Computed values

We ran DFT-r2SCAN on IrNi₃Co₂ in Cmmm, orthorhombic and found that its principal EFG component V_zz at the Co site is -2.81 ×10²¹ V/m², its asymmetry parameter of the electric field gradient at Co is 0.47, its magnitude of C_Q(Co) is 28.6 MHz and its highest-frequency Co NQR line is 5.98 MHz. When kotulskite (palladium monotelluride) in P6₃/mmc, hexagonal is calculated with DFT-r2SCAN, the principal EFG component V_zz at the Te site is 1.79 ×10²¹ V/m² and the asymmetry parameter of the electric field gradient at Te is 0.00. When Ca3GaO in Pm-3m is calculated with DFT-r2SCAN, the principal EFG component V_zz at the Ca site is -4.45 ×10²¹ V/m², the asymmetry parameter of the electric field gradient at Ca is 0.00, the magnitude of C_Q(Ca) is 4.39 MHz, the highest-frequency Ca NQR line is 0.941 MHz, the principal EFG component V_zz at the Ga site is 3.87 ×10²¹ V/m² and the asymmetry parameter of the electric field gradient at Ga is 0.00. We ran r²SCAN+rVV10 on AlSr₂SbTe₅ in Cmc2₁, orthorhombic and found that its principal EFG component V_zz at the Al site is -1.03 ×10²¹ V/m², its asymmetry parameter of the electric field gradient at Al is 0.63, its magnitude of C_Q(Al) is 3.65 MHz, its highest-frequency Al NQR line is 1.03 MHz, its principal EFG component V_zz at the Sb site is -6.51 ×10²¹ V/m² and its asymmetry parameter of the electric field gradient at Sb is 0.15.